{"compound": "HfIn5Pt4", "space_group": "C2/m", "method": "DFT (PBEsol)", "bulk modulus B0 [GPa]": 132}
{"compound": "ordered Mg0.5Zn0.5PbAs2", "space_group": "I-4", "method": "MACE-MPA-0 (machine-learned potential)", "bulk modulus B0 [GPa]": 50}
{"compound": "Ba2AgAs", "space_group": "R3m", "method": "PET-OMat-S (machine-learned potential)", "bulk modulus B0 [GPa]": 19}
{"compound": "Zr2CN4", "space_group": "P-3m1", "method": "DFT (PBEsol)", "bulk modulus B0 [GPa]": 170}